bridged organosilica glass (SiCOH) with 25% CH2 and 75% O bridges (simulated as Si32C16O48H32), reaction Si-O + HCl → Si-Cl + H-O of one molecule with one Si-O bond, one site selected for low final-state energy, d(Si–O) = 1.63 Å, ∠Si–O–Si = 148°, attacked Si with 3 O and 1 C neighbors, leaving O with 2 Si / r2SCAN+rVV10 (remark: the glass is a bond-switching model; rough, as the saddle's unstable mode wasn't resolved) / ZPE of the transition state minus that of the free gas and the empty glass 0.12 eV
heavily doped β-Ga2O3 (C2/m) in which Zr occupies 2.5% of the Ga positions (N_Zr = 9.5×10²⁰ cm⁻³), r2SCAN cell dimensions of the dopant-free crystal, periodic neutral dopants on 6-coordinate sites with O ligands, spin-orbit effects excluded / TASK on r2SCAN geometries (remark: not checked against measurements) / Fermi level position above the CBM 0.944 eV
the aqueous cleavage of the Si-N bond of Si(NH2)3-N(CH3)2 (a cluster model of SiCN) by acid hydrolysis with H3O⁺, 3 further explicit waters, etchant at 1 mol/L, associative path / ωB97M-V/SMD//B3LYP-D4 (remark: this method missed its lab check) / reactant complex (RC) electronic energy relative to infinitely separated reactants -117.0 kJ/mol / electronic energy of TS1 (Si–O bond formation) relative to the isolated reactants -100.1 kJ/mol / electronic energy ΔE of the first intermediate (an adduct) with the separated reactants as zero -114.6 kJ/mol / electronic energy ΔE of the second TS (transfer of 3 H) measured from the separated reactants -95.7 kJ/mol / electronic energy change on forming the second intermediate (an adduct) from the isolated reactants -186.4 kJ/mol / relative electronic energy of TS3 (Si–N scission with H transfer, separated reactants = 0) -134.4 kJ/mol
non-crystalline In–Ga–Zn oxide with [In]:[Ga]:[Zn] = 1:1:2, O atom (bonded to 1 In and 2 Zn at 1.83 to 2.04 Å), quenched, defect-free, sample ID 4 / LAK on r2SCAN geometries (remark: such values missed their lab check; a learned potential made the glass) / nuclear quadrupole coupling constant C_Q of ¹⁷O 2.66 MHz
non-crystalline In-Ga oxide of metal composition In:Ga = 1:2, O atom (bonded to 2 In and 2 Ga; 2.72 Å from the defect) at an O vacancy (charge +2; the missing O was bonded to 2 In and 2 Ga; nearest metals In at 2.1 Å, Ga at 2.4 Å, Ga at 2.5 Å, In at 2.5 Å and Ga at 3.6 Å) / HSE06 on r2SCAN geometries (remark: such values missed their lab check; a learned potential made the glass) / nuclear quadrupole coupling constant C_Q of ¹⁷O 2.80 MHz
InGaZnO4 in a low-density amorphous state at 4.75 g/cm³, O atom (neighbours Ga at 1.88 Å (which has 4 O), In at 2.07 Å (5 O), In at 2.12 Å (5 O); 2.76 Å from the defect) at an O vacancy holding one H (charge +1; as H on metal; the missing O was bonded to 2 Ga and 1 Zn; nearest metals Zn at 2.0 Å, Ga at 2.5 Å, Ga at 3.3 Å, In at 3.6 Å and In at 3.7 Å) / HSE06 on r2SCAN geometries (remark: such values missed their lab check; a learned potential made the glass; includes a lasting rearrangement of the glass) / nuclear quadrupole coupling constant C_Q of ¹⁷O 5.70 MHz / quadrupolar asymmetry parameter ηQ 0.44
non-crystalline In–Ga–Zn oxide with [In]:[Ga]:[Zn] = 1:3:6, Ga atom (with a share of the trapped electrons; neighbours O at 1.82, 1.90 and 1.91 Å; nearest metal Ga at 2.35 Å; 6.42 Å from the defect) at interstitial H (charge -1; as a hydroxyl; nearest metals Zn at 2.3 Å, Zn at 2.4 Å, Ga at 2.4 Å, Zn at 2.7 Å and Zn at 2.9 Å) / HSE06 on r2SCAN geometries (remark: such values missed their lab check; a learned potential made the glass; metals trap two of the electrons, and in HSE06 such forms are almost never as stable as charge +1) / quadrupole interaction constant C_Q of the ⁷¹Ga nucleus -24.2 MHz / quadrupolar asymmetry parameter ηQ 0.53
H/Ge(111), reaction BCl3(g) + H* → BCl2* + HCl(g) (exchange with a surface group; the two bonds swap partners) at a surface Ge atom, surface cell area 1.25 nm² / transition-state theory on r2SCAN+rVV10 (remark: not checked against measurements) / log10(rate/s⁻¹) per free site from the gas at 1 Torr, 300 °C -8.0 / log10(rate/s⁻¹) per free site from the gas at 1 Torr, 400 °C -6.5 / log10(rate/s⁻¹) per free site from the gas at 1 Torr, 500 °C -5.3 / base-10 logarithm of the rate constant (s⁻¹) at 300 °C, with the adsorbed state as the initial state 1.4 / base-10 logarithm of the rate constant (s⁻¹) at 400 °C, with the adsorbed state as the initial state 3.1 / base-10 logarithm of the rate constant (s⁻¹) at 500 °C, with the adsorbed state as the initial state 4.4
the aqueous cleavage of the Ge-Ge bond of GeH2(OH)-GeH3 (a cluster model of germanium) by F⁻, 3 further explicit waters, etchant at 1 mol/L, associative path / ωB97M-V/SMD//B3LYP-D4 (remark: this method missed its lab check; the change with temperature is unreliable; ωB97M-V's barriers for Ge and SiGe are far above those from measured etch rates) / activation free energy at 80 °C (largest rise from the reactants or any earlier minimum) 137.3 kJ/mol / lg(k/s⁻¹) per bond from Eyring theory at 80 °C and c(etchant) = 1 mol/L -7.4
the reaction RuH2(PF3)4* → RuH2(PF3)3* + PF3* on Ru/Si-terminated CsCl-type RuSi(110) / harmonic transition-state theory on r2SCAN+rVV10//rev-vdW-DF2 (remark: the same calculation in rev-vdW-DF2 missed its lab check on barriers) / log10 of the forward rate coefficient in s⁻¹ at 200 °C 10.7 / log10 of the forward rate coefficient in s⁻¹ at 300 °C 11.1 / log10 of the forward rate coefficient in s⁻¹ at 400 °C 11.4 / lg(k_rev/s⁻¹) at 300 °C, site-normalised, unit coverages -8.5 / log10 of the reactive sticking probability at 300 °C 0.0
gas-phase dissociation InMeI⁻ → InI + CH3⁻ / ωB97M-V//ωB97X-D3(BJ) (remark: not checked against measurements) / ΔE_diss(0 K) 2.89 eV
interstitial molecular N2 in amorphous indium zinc oxide (In:Zn = 5:1), located by a void, where at net charge 0 it sits as N2 in molecular form, one N free of metal bonds and the other forming a 2.56 Å In–N bond, electron chemical potential at the CBM, referred to gaseous N2 / HSE06 (relaxed in HSE06) (remark: a learned potential made the glass; not checked against measurements; without dispersion; one site in one model) / E_form, charge state 0 1.31 eV
the gas-phase protolysis B(CH3)3 + HCl → BCl(CH3)2 + CH4 / PW6B95-D3(BJ)//ωB97X-D3(BJ) (remark: the same calculation in ωB97M-V missed its lab check on activation energies) / H(TS) − H(separated reactants) at 298 K on the singlet (S = 0) surface 71.1 kJ/mol
a free-standing (010) film of 4 cation layers cut from non-polar orthorhombic (Pbcn) Hf0.5Zr0.5O2, indexed on a 4.9 × 5.7 × 5.2 Å cell, Hf and Zr in alternate planes, bare / one-shot HSE06 on r2SCAN+rVV10 orbitals and geometries (remark: not checked against measurements; the k-mesh can miss a band edge) / electron affinity from the bulk band edge for the surface with the higher vacuum level 2.32 eV / bulk-referenced electron affinity (lower-vacuum-level side) 2.16 eV
bare Cu(111) surface, ordered monolayer of the alcohol C18H38O (R-OH → RO* + ½ H2, R = octadecyl), molecules packed at 3.64 per nm², 1 to a cell / rev-vdW-DF2 (remark: this kind of calculation missed its lab check) / molecular layer thickness, taken as the vertical distance from the uncoated surface's top atom to the layer's top atom, H not counted 17.1 Å
bare Co(0001), surface Co atom (bonded to 9 Co, and to Br of the adsorbate; 0.1 Å above the adsorbate-free surface's top heavy atom; one of 3 alike) beside reacted HBr (split into Br (on Co) and H (on Co)), coverage 1.19 per nm² / PBEsol ΔSCF on r2SCAN+rVV10 geometries (remark: its calibration, in a metal, may not carry over; other products may be lower; about the mean of a spin-split line) / Co 2p3/2 binding energy (referenced to the Fermi level, calibrated to one measured line) 778.14 eV
non-crystalline In-Zn oxide of metal composition In:Zn = 1:1, O atom (bonded to 2 In and 3 Zn at 1.97 to 2.37 Å), quenched, defect-free, sample ID 4 / DFT (r2SCAN) (remark: such values missed their lab check; a learned potential made the glass) / nuclear quadrupole coupling constant C_Q of ¹⁷O -1.66 MHz / quadrupolar asymmetry parameter ηQ 0.42
chlorinated m-HfO2(-111) with 9.2 Cl/nm², reaction Hf* + 4 Cl* + 4 Hacac(g) → Hf vacancy + Hf(acac)4(g) + 4 HCl(g) at a top Hf atom (originally bonded to 4 O and 3 Cl), surface unit cell of 1.31 nm² / RPBE//r2SCAN+rVV10 (remark: r2SCAN+rVV10 missed its lab check on which materials etch; includes the strain of a crowded layer; may include a rearrangement of the surface) / ΔE_rxn per atom removed (overall reaction) -1.45 eV
V2Al5Ge5 [Cmcm], r2SCAN-relaxed structure, a < c < b / LAK + Boltzmann transport with a constant mean free path (remark: the same calculation in r2SCAN missed its lab check; the mean Hall coefficient's sign depends on the scattering that is assumed) / ordinary low-field Hall coefficient RH for B ∥ a at 295 K (negative for electrons) 1.31 ×10⁻¹⁰ m³/C / 295 K ordinary Hall coeff. (low field, B along b, − for electrons, + for holes) -4.09 ×10⁻¹⁰ m³/C / ordinary Hall resistivity per unit field ρH/B at 295 K for weak B along c (negative for electron-like conduction) 1.83 ×10⁻¹⁰ m³/C / direction-averaged initial slope dρ_H/dB of the ordinary Hall resistivity at 295 K (negative if electron-like) -0.317 ×10⁻¹⁰ m³/C
gas-phase dissociative electron attachment e⁻ + GaH2(SMe) → GaH(SMe) + H⁻ / r2SCAN-D4//ωB97X-D3(BJ) (remark: not checked against measurements) / thermodynamic threshold energy at 0 K 2.58 eV
Si, Ta_{Si}, q = -1, 2 unpaired spins, without phonon-carrier scattering / HSE06 (partly with r2SCAN force constants) + T-matrix and Boltzmann transport (remark: the same calculation in r2SCAN missed its lab check on dopants that give free carriers; leaves out scattering by the defect's spin or reorientation; from a small supercell, whose images affect the defect strongly) / concentration of defects at which the phonon thermal conductivity at 300 K falls by 10% 1.3e+18 cm^-3 / concentration of defects at which the phonon thermal conductivity at 300 K falls by 50% 3.3e+19 cm^-3
Al substituting for Cu at the (211) twin boundary in θ-CuAl2, GB solute coverage = 2.71 atoms nm⁻² / PBEsol + Landauer transport (remark: the same calculation in r2SCAN missed its lab check on pure metals' clean boundaries; may include another fault beside the boundary; may not be converged) / segregation-induced change in GB specific resistance 0.056 fΩ m² / specific resistance 0.923 fΩ m² / average probability of electron reflection 47.7 % / G/A (Landauer) 0.5166 ×10¹⁵ S/m²
Ir(CH2CHCH2)(CO)(a) → Ir(CH2CHCH2)(a) + CO(a) on the iridium (111) surface / harmonic transition-state theory on optB88-vdW//rev-vdW-DF2 (remark: the same calculation in rev-vdW-DF2 missed its lab check on barriers) / log10 of the forward rate coefficient in s⁻¹ at 200 °C 10.7 / log10 of the forward rate coefficient in s⁻¹ at 300 °C 11.1 / log10 of the forward rate coefficient in s⁻¹ at 400 °C 11.3 / lg(k_rev/s⁻¹) at 300 °C, site-normalised, unit coverages 8.9
initially clean Ru(10-10) after adsorption of 4.4 O atoms per nm², reaction O(g) → O(surface), surface unit cell of 0.92 nm² / r2SCAN+rVV10 (remark: this method missed its lab check; r2SCAN+rVV10's magnetism here may be an artefact) / ΔEr averaged over coverage from 0 to this value -5.81 eV